Simulation summary

Fe3 Nb2 Sn1 [P63/mmc, no. 194] was studied in DFT-r2SCAN, where its heat of formation equals 0.0 eV/atom.
Ag1 Al2 Li1 Te4 [Pm, no. 6] was studied in r²SCAN+rVV10, where its mass density equals 4.88 g/cm³, its energy above the convex hull of competing phases equals 112 meV per atom and its cohesive energy per atom equals 3.29 eV/atom.
Within r²SCAN+rVV10, Al1 Sb2 Zr2 [Pmm2, no. 25] (spin-restricted) is found to have a mean atomic volume of 22 A^3/atom.
Be2 Lu3 Si3 [Cmcm, no. 63] was studied in DFT-r2SCAN, where its compression modulus equals 96 GPa.
Within DFT-HSE06, Rb7Li5Cd3Mn2Fe2Se14 [C2] is found to have a theoretical band-gap energy of 2.4 eV.
Hf1 In1 Pt6 [Fm-3m, no. 225] was studied in DFT-r2SCAN, where its heat of formation equals -0.8 eV/atom.
Within r²SCAN+rVV10, BeSn2N2 [P21] is found to have a mass density of 6.10 g/cm³ and a cohesive energy per atom of 4.36 eV/atom.
Within r²SCAN+rVV10, C2 N4 Zr1 [Pbca, no. 61] is found to have a heat of formation of -0.6 eV/atom.
Within r²SCAN+rVV10, Bi1 F1 Sn2 [P3m1, no. 156] is found to have a net magnetization of 0.0 Bohr magnetons per atom.
Sc4Mn2CH [Fd-3m] was studied in DFT-r2SCAN, where its net magnetization equals 0.8 Bohr magnetons per atom.
The (01-12) surface of Zr8MnRu3O2 [R-3m] was studied in DFT-r2SCAN, where its E_surf equals 2.0 J/m^2.
Ba1 Co1 O4 Pt1 [R3, no. 146] was studied in r²SCAN+U, where its mean atomic volume equals 14 A^3/atom.